With GGA-PBEsol, we obtain for a (101̄0)-oriented slab of Sn₂CdNi (ca. 7 Å thick, in the ordered crystal's own setting) a unit cell dimension a of 4.210 Å, a b of 5.383 Å, an average nearest-neighbor distance of 2.571 Å and a height difference Δz between the highest and lowest atoms of 5.770 Å.